compound, system, method, remark, result
α-cristobalite SiO2(101) with 4.9 single silanols per nm², "loss peak (mostly the O-H stretch of hydrogen-bonded OH bonded to Si) in the infrared difference spectrum (after less before, reacting groups only, field normal to the surface, 20 cm-1 line width) of the step Hf-O-H* + Zr(NMe2)4 → Hf-O-Zr(NMe2)3* + HNMe2 (earlier: HfCl4 binds at O-H and loses Cl as HCl, then H2O replaces the grafted group's Cl with OH, releasing HCl (three times)), 1.6 nm² cell", r²SCAN+rVV10, such values missed their lab check in r2SCAN+rVV10; the product may have lower forms, harmonic normal-mode frequency 3357 1/cm
adsorbate-free monoclinic HfO2(-111), "band of the symmetric N-C stretch of CH3 bonded to N (the lower in wavenumber of 2 such; one mode per cell) at the reacting site after the step SiMe2(NMe2)2 → SiMe2(NMe2)* + NMe2*, 1.3 nm² cell", rev-vdW-DF2, such values missed their lab check in r2SCAN+rVV10; the product may have lower forms, harmonic normal-mode frequency 914 1/cm
amorphous InGaZnO4 with 6.9 OH/nm², "loss peak (mostly the antisymmetric deformation of CH3 bonded to N; the higher in wavenumber of 2 such) in the infrared difference spectrum (after less before, reacting groups only, field normal to the surface, 20 cm-1 line width) of the step O-H* + O-SiMe2(NMe2)* → (O)2SiMe2* + HNMe2 (earlier: SiMe2(NMe2)2 binds at O-H and loses NMe2 as HNMe2), 1.2 nm² cell", r²SCAN+rVV10, "such values missed their lab check in r2SCAN+rVV10; one small patch, and a learned potential made the glass; the product may have lower forms", harmonic normal-mode frequency 1505 1/cm
"(2×2)-O/Ru(0001), 0.25 ML in hcp hollow sites", "band of the antisymmetric Pt-C stretch of CH3 bonded to Pt (mixed with the skeletal bend at CH bonded to two C and Pt; 3 modes per cell) at the reacting site after the step Pt(MeCp)Me3 → C9H15Pt* + H* (Pt(MeCp)Me3 dissociates at a C-H bond of the ring's methyl), 1.0 nm² cell", rev-vdW-DF2, such values missed their lab check in r2SCAN+rVV10; the product may have lower forms, intensity-weighted mean harmonic frequency 525 1/cm
bare beta-Si3N4 (0001), "band of the antisymmetric deformation of CH3 bonded to two Si (the lower in wavenumber of 2 such; one mode per cell) at the reacting site after the step SiMe3(NMe2) → SiMe3* + NMe2*, 1.5 nm² cell", r²SCAN+rVV10, such values missed their lab check in r2SCAN+rVV10; the product may have lower forms, harmonic normal-mode frequency 1336 1/cm; harmonic frequency of the deuterated isotopologue (D replacing H) 975 1/cm
GaN(0001) surface with 75% of the surface Ga sites terminated by OH and 25% by H2O, "band of the Ga-O stretch of OH bonded to Ga (mixed with the torsion of OH bonded to Ga; 10 modes per cell), 1.0 nm² cell", r²SCAN+rVV10, the slab has an unscreened polarization field, intensity-weighted mean harmonic frequency 600 1/cm; harmonic frequency of the deuterated isotopologue (D replacing H) 561 1/cm
otherwise H-covered Si(111), "band of the symmetric Si-Cl stretch of Cl bonded to Si (mixed with the Si-Si stretch of SiH bonded to two Cl and Si; one mode per cell) at the reacting site after the step SiHCl3(g) → SiHCl2* + Cl* (at two neighbouring top atoms (bare Si and bare Si)), 1.2 nm² cell", PBEsol, the product may have lower forms, harmonic normal-mode frequency 530 1/cm
"Si0.5Ge0.5(100), with OH on each dimer's Si and H on its Ge, on alternate sides of the row", "band of the antisymmetric C-H stretch of CH3 bonded to N (the lower in wavenumber of 2 such; 8 modes per cell) at the reacting site after the step O-H* + Hf(NMe2)4 → O-Hf(NMe2)3* + HNMe2, 1.2 nm² cell", PBEsol, one random arrangement of the alloy; the product may have lower forms, intensity-weighted mean harmonic frequency 2919 1/cm
hydroxylated bixbyite Y2O3(111) surface with 3.1 bridging OH/nm², "band of the bend of OH bonded to three Y (the higher in wavenumber of 2 such; 2 modes per cell) at the reacting site before the step O-H* + MoO2Cl2 → O-MoO2Cl* + HCl, 1.9 nm² cell", PBEsol, such values missed their lab check in r2SCAN+rVV10, intensity-weighted mean harmonic frequency 559 1/cm